Computed values

According to MACE-MPA-0 (machine-learned potential), Sc3GaO (Pm-3m) has a longitudinal speed of sound in a polycrystal of 6.606 km/s, a transverse speed of sound in a polycrystal of 3.830 km/s and an elastic Debye temperature of 494.6 K.
At the GGA-PBEsol level, Zn4Te3Se (P-43m) shows a longitudinal speed of sound in a polycrystal of 3.909 km/s, a transverse speed of sound in a polycrystal of 2.101 km/s and an elastic Debye temperature of 234.3 K.
According to GGA-PBEsol, NiRhAl3 (Cmcm) has a longitudinal speed of sound in a polycrystal of 6.101 km/s, a transverse speed of sound in a polycrystal of 2.815 km/s and an elastic Debye temperature of 400.1 K.
According to GGA-PBEsol, Ti4CN3 (Amm2) has a longitudinal speed of sound in a polycrystal of 9.088 km/s, a transverse speed of sound in a polycrystal of 4.922 km/s and an elastic Debye temperature of 765.0 K.
According to GGA-PBEsol, Cd4Zn2Se2Te3S (P1) has a longitudinal speed of sound in a polycrystal of 3.618 km/s, a transverse speed of sound in a polycrystal of 1.766 km/s and an elastic Debye temperature of 194.2 K.
According to HSE06, TaMo2WN4 (Amm2) has a longitudinal speed of sound in a polycrystal of 7.247 km/s, a transverse speed of sound in a polycrystal of 4.028 km/s and an elastic Debye temperature of 617.5 K.
At the MACE-MPA-0 (machine-learned potential) level, TaNi2In (Fm-3m) shows a longitudinal speed of sound in a polycrystal of 4.630 km/s, a transverse speed of sound in a polycrystal of 2.205 km/s and an elastic Debye temperature of 301.0 K.
According to MACE-MPA-0 (machine-learned potential), YNbAl4 (F-43m) has a longitudinal speed of sound in a polycrystal of 7.152 km/s, a transverse speed of sound in a polycrystal of 4.181 km/s and an elastic Debye temperature of 528.5 K.
At the PET-OMat-S+D3(BJ) (machine-learned potential) level, Ca6SnO8 (Fm-3m) shows a longitudinal speed of sound in a polycrystal of 7.232 km/s, a transverse speed of sound in a polycrystal of 4.250 km/s and an elastic Debye temperature of 576.2 K.
According to PET-MAD-S 1.6 (machine-learned potential), TiPtCu4 (F-43m) has a longitudinal speed of sound in a polycrystal of 4.859 km/s, a transverse speed of sound in a polycrystal of 2.591 km/s and an elastic Debye temperature of 369.5 K.
According to GGA-PBEsol, V3Cr4W5 (Imm2) has a longitudinal speed of sound in a polycrystal of 5.753 km/s, a transverse speed of sound in a polycrystal of 3.011 km/s and an elastic Debye temperature of 420.6 K.
According to GGA-PBEsol, Al4AsSb3 (Amm2) has a longitudinal speed of sound in a polycrystal of 4.881 km/s, a transverse speed of sound in a polycrystal of 2.731 km/s and an elastic Debye temperature of 299.2 K.
At the GGA-PBEsol level, Mg2Pd2Al (Immm) shows a longitudinal speed of sound in a polycrystal of 5.012 km/s, a transverse speed of sound in a polycrystal of 2.523 km/s and an elastic Debye temperature of 326.4 K.
According to LDA, rock-salt AgBr has a longitudinal speed of sound in a polycrystal of 3.354 km/s, a transverse speed of sound in a polycrystal of 1.323 km/s and an elastic Debye temperature of 159.7 K. Measurements on AgBr (Fm-3m) find a longitudinal speed of sound of 2.9 km/s and a Debye temperature of 144 K.
At the r²SCAN level, Mg2SiGeAs4 (I-4) shows a longitudinal speed of sound in a polycrystal of 5.183 km/s, a transverse speed of sound in a polycrystal of 2.824 km/s and an elastic Debye temperature of 325.2 K.
According to GGA-PBEsol, Hg6SeSTe4 (C2) has a longitudinal speed of sound in a polycrystal of 2.182 km/s, a transverse speed of sound in a polycrystal of 1.210 km/s and an elastic Debye temperature of 131.7 K.